Simulation summary

ωB97X-D3(BJ) run on gaseous LaCl2(NiPr2)⁻, doublet, anion of: dichloro(diisopropylamido)lanthanum finished: distance between the central La atom and a coordinating Cl atom = 2.704 Å, interatomic distance d(La-N) = 2.356 Å, θ_Cl-La-Cl = 109 degrees, min ∠Cl-La-N = 118 degrees, widest Cl–La–N angle = 120 degrees